When gaseous FeCp(OH) (name: (cyclopentadienyl)(hydroxo)iron) is calculated with ωB97M-V//ωB97X-D3(BJ), the E(anion//anion) − E(anion//neutral) is -0.09 eV.

We ran dielectric-dependent range-separated hybrid r²SCAN on Ta_Mo+V_Se defect complex in free-standing 2H-MoSe2 single layer (remark: a charge is only barely stable) and found that its stable charge state at midgap Fermi level is -1 e, its upper end of the range of stable charges is 1 e and its lowest stable charge state is -1 e.

When the gas-phase reaction P(iBu)Cl2 → PCl2 + iBu is calculated with ωB97M-V//PBE0-D3(BJ), the bond dissociation enthalpy at 298 K is 292.3 kJ mol⁻¹, the reaction Gibbs energy, ΔrG, at T = 298 K and p = 1 bar is 235 kJ mol⁻¹, the reaction Gibbs energy, ΔrG, at T = 500 K and p = 1 bar is 195 kJ mol⁻¹ and the reaction Gibbs energy, ΔrG, at T = 700 K and p = 1 bar is 154 kJ mol⁻¹.

When the reaction O-H* + Ru(EtCp)2 → O-Ru(EtCp)* + EtCpH (Ru(EtCp)2 = bis(ethylcyclopentadienyl)ruthenium) at a full inhibitor layer of butylphosphonic acid (bound by BuPO3H2 + OH* → PC4H10O3* + H2O; 4.7 per nm²), less one molecule per cell, on amorphous Ta2O5 surface with an OH density of 4.7 nm⁻² (supercell area 1.27 nm², p_gas = 10 Pa) is calculated with transition-state theory on HSE06-D3(BJ)//r²SCAN+rVV10 (remark: not checked against measurements; from a constrained structure, not a true saddle; one patch of a glass that a learned potential made; the reference layer relaxed to a lower form; the separated products may be too high; the slab has a lower form; with estimated vibrations), the log10 of the net rate per site in s⁻¹ at 150 °C, ignoring competing reactions is -32.3, the log10 of the net rate per site in s⁻¹ at 250 °C, ignoring competing reactions is -26.6 and the log10 of the net rate per site in s⁻¹ at 350 °C, ignoring competing reactions is -22.7.

When an O atom (bonded to 2 Ga and 1 Zn; to 1 In, 2 Ga and 1 Zn without the defect; 2.56 Å from the defect) at an O vacancy (charge +2; the missing O was bonded to 1 Ga and 2 Zn; nearest metals Ga at 2.0 Å, Zn at 2.1 Å, Zn at 2.7 Å, Ga at 3.1 Å and Ga at 3.1 Å) in melt-quenched amorphous InGaZnO4 (quench rate 3 K/ps) is calculated with LAK on r²SCAN geometries (remark: such values missed their lab check; a learned potential made the glass; the structure isn't a minimum in HSE06; includes a lasting rearrangement of the glass), the ¹⁷O C_Q is 5.83 MHz.

When a pair of neutral K and Sr atoms in vacuum (in the lowest electronic state located) is calculated with scalar-relativistic r²SCAN, the energy of the highest occupied orbital at an internuclear distance of 0.25 Å is -3.15 eV, the energy of the highest occupied orbital at an internuclear distance of 0.3 Å is -3.04 eV, the energy of the highest occupied orbital at an internuclear distance of 0.35 Å is -2.82 eV, the energy of the highest occupied orbital at an internuclear distance of 0.4 Å is -2.92 eV, the energy of the highest occupied orbital at an internuclear distance of 0.45 Å is -2.70 eV and the energy of the highest occupied orbital at an internuclear distance of 0.5 Å is -2.68 eV.

We ran scalar-relativistic MP2 on a pair of neutral P and In atoms in vacuum (lowest potential curve found, separated-atom asymptote set to zero) (remark: not checked against measurements) and found that its pair interaction energy at an interatomic distance of 1.2 Å is 46.15 eV, its pair interaction energy at an interatomic distance of 1.3 Å is 30.19 eV, its pair interaction energy at an interatomic distance of 1.4 Å is 19.52 eV, its pair interaction energy at an interatomic distance of 1.5 Å is 12.26 eV, its pair interaction energy at an interatomic distance of 1.6 Å is 7.306 eV and its pair interaction energy at an interatomic distance of 1.8 Å is 1.781 eV.

When the (N_{Si} + Sn_{Si}) complex in diamond cubic silicon [Fd-3m] (charge 0, spin 1/2, about C3v symmetry, nucleus: Si with 3 Si at 2.33 to 2.34 Å and 1 Sn at 2.54 Å, 2.54 Å from the atom with the most spin, mean of 3 alike) is calculated with DD-PBE0 on HSE06 geometries (remark: the isotropic part lacks core polarization), the isotropic part of the ²⁹Si hyperfine tensor is -2.02 MHz and the anisotropic part b of the silicon-29 hyperfine interaction (where A∥ = a + 2b) is -2.99 MHz.

We ran r2SCAN meta-GGA on fluorine impurity at the CSL Σ9 (114)[1-10] symmetric tilt boundary in fcc rhodium (1 solute atom per 1.23 nm²) (remark: not checked against measurements; the host has moments that may be an artifact; the fracture surfaces are metastable) and found that its free-surface segregation energy, ΔE_seg^FS, relative to substitutional solute in bulk Rh, for the lowest-energy site on either fracture surface (negative = segregation favored) is -4.30 eV.

We ran r²SCAN-D4/SMD//B3LYP-D4 with no outer waters on the aqueous equilibrium [TeCl5]⁻ + Cl⁻ ⇌ [TeCl6]²⁻ (remark: the same calculation in ωB97M-V/SMD missed its lab check; the method's mean absolute error on like measurements is 8.8 log units) and found that its binding constant expressed as log10 K at 25 °C is 8.3.

We ran CCSD(T)//ωB97X-D3(BJ) on the gas-phase dissociative electron attachment e⁻ + AsMe2 → AsMe⁻ + CH3 (remark: not checked against measurements) and found that its thermochemical onset at 0 K is 1.76 eV.

When gaseous HfBr2 (name: hafnium dibromide) is calculated with ωB97M-V//ωB97X-D3(BJ), the hafnium 5d content of the orbital containing the added electron in the relaxed negative ion is 89 %, the hafnium 6s content of the orbital containing the added electron in the relaxed negative ion is 5 %, the fraction of the relaxed anion's excess-electron orbital outside the occupied free-atom shells is 6 % and the rms radius of the added electron's orbital at the anion equilibrium geometry is 1.5 Å.

We ran optB88-vdW//rev-vdW-DF2 on the reaction CH3OH* → CH3* + OH* on Ni(111) (remark: the same calculation in rev-vdW-DF2 missed its lab check) and found that its energy barrier for the surface reaction from the adsorbed initial state is 1.64 eV and its ETS relative to the gas-phase reactant is 1.01 eV.

When an O atom (neighbours In at 2.06 Å (which has 3 O), In at 2.14 Å (6 O), In at 2.18 Å (6 O); 3.71 Å from the defect) at an O vacancy (charge +1; the missing O was bonded to 4 In; nearest metals In at 2.1 Å, In at 2.2 Å, In at 2.3 Å, In at 2.7 Å and Ga at 3.6 Å) in amorphous InGaO_x (In/Ga = 2/1) is calculated with HSE06 on r²SCAN geometries (remark: not checked against measurements; a learned potential made the glass; this form is never the stable one in HSE06), the ¹⁷O isotropic hfcc is -25.3 MHz, the smallest-magnitude principal component of the oxygen-17 hyperfine interaction is -14.6 MHz, the principal ¹⁷O HFCC (middle in magnitude) is -14.7 MHz and the oxygen-17 principal hyperfine parameter A of largest magnitude is -46.6 MHz.

When interstitial C in monoclinic HfO2 [P21/c] (net spin 0 μB at charge 0 and 1 μB at charge -1, in a metastable form at charge -1) is calculated with HSE06 + one-dimensional multiphonon theory (remark: one charge is never the lowest (negative U); from an extrapolated curve; such values missed their lab check badly, and real capture can be far faster), the direct multiphonon electron capture cross-section at 300 K, charge state 0 is 1.6e-16 cm², the direct multiphonon electron capture cross-section at 150 K, charge state 0 is 1.7e-16 cm², the direct multiphonon electron capture cross-section at 450 K, charge state 0 is 1.6e-16 cm², the Cn (300 K, direct multiphonon capture, defect charge q = 0 before capture) is 1.5e-09 cm³/s and the thermal activation energy of σn near 300 K, electron capture at q = 0 is 0.00 eV.

When the etch step (*N)2(*NH)Si(NH2) + HF(g) → (*N)(*NH)SiF(NH2) + *NH (HF breaking the Si-N back bond (to *N), with a neighbouring group of the surface as the proton's relay) on β-Si3N4(0001) passivated by 6.0 NH2 and 6.0 NH per nm² (1.50 nm² surface cell) is calculated with transition-state theory on r²SCAN+rVV10 (remark: this method missed its lab check on barriers), the log10 of the gas-surface reaction rate per open site in s⁻¹ at 1 Torr and 250 °C, gas phase as the initial state is -9.9, the log10 of the gas-surface reaction rate per open site in s⁻¹ at 1 Torr and 600 °C, gas phase as the initial state is -5.0, the log10 of the rate constant (s⁻¹) from the adsorbed state at 25 °C is -21.4, the log10 of the rate constant (s⁻¹) from the adsorbed state at 250 °C is -6.9 and the log10 of the rate constant (s⁻¹) from the adsorbed state at 600 °C is 0.8.